a-GaZnO (Ga:Zn = 1:5), Zn atom (neighbours O at 1.87, 1.91, 2.07, 2.15 and 2.46 Å; nearest metal Ga at 2.72 Å; 2.26 Å from the defect) at interstitial H (charge +1; as a hydroxyl; nearest metals Zn at 2.3 Å, Zn at 2.3 Å, Zn at 2.5 Å, Zn at 2.6 Å and Zn at 2.6 Å) | r²SCAN (remark: not checked against measurements; a learned potential made the glass; without the cell's charged background, about 0.2 eV higher per unit of positive charge; with the core hole its sign may differ) | initial-state Zn 1s binding energy relative to the average for zinc in the defect-free film: 0.05 eV | initial-state zinc 1s core-electron binding energy minus that of the same atom without the defect: 0.44 eV
amorphous In-Ga-Zn oxide (In:Ga:Zn = 1:3:6), Zn atom (neighbours O at 1.92, 1.92 and 2.07 Å; H at 1.68 Å; nearest metal Zn at 2.67 Å; 1.68 Å from the defect) at interstitial H (charge -1; as H on metal; nearest metals Zn at 1.7 Å, Zn at 1.7 Å, Zn at 3.1 Å, Zn at 3.1 Å and Zn at 3.3 Å) | r²SCAN (remark: not checked against measurements; a learned potential made the glass; usually not the lowest form at this charge; without the cell's charged background, about 0.2 eV higher per unit of positive charge; with the core hole its sign may differ) | initial-state Zn 1s binding energy relative to the average for zinc in the defect-free film: 0.21 eV | initial-state zinc 1s core-electron binding energy minus that of the same atom without the defect: -0.05 eV
a-InZnO (In:Zn = 1:2), Zn atom (with a share of the trapped electrons; neighbours O at 1.96, 2.01 and 2.04 Å; nearest metal In at 2.61 Å; 1.57 Å from the defect) at an O vacancy (charge 0; the missing O was bonded to 1 In and 3 Zn; nearest metals Zn at 1.6 Å, In at 1.6 Å, Zn at 2.2 Å, Zn at 2.8 Å and In at 3.3 Å) | r²SCAN (remark: not checked against measurements; a learned potential made the glass; it may ionize in a larger cell; with the core hole its sign may differ) | initial-state Zn 1s binding energy relative to the average for zinc in the defect-free film: 0.69 eV | initial-state zinc 1s core-electron binding energy minus that of the same atom without the defect: 0.55 eV
amorphous phase of In-Ga-Zn-O with 1:1:4 cation stoichiometry, Zn atom (bonded to 4 O; 3.41 Å from the defect) at interstitial H (charge -1; as H on metal; nearest metals Zn at 1.6 Å, Zn at 1.8 Å, Zn at 2.7 Å, Zn at 3.0 Å and Ga at 3.1 Å) | r²SCAN (remark: not checked against measurements; a learned potential made the glass; usually not the lowest form at this charge; without the cell's charged background, about 0.2 eV higher per unit of positive charge; with the core hole its sign may differ) | initial-state Zn 1s binding energy relative to the average for zinc in the defect-free film: -0.17 eV | initial-state zinc 1s core-electron binding energy minus that of the same atom without the defect: 0.02 eV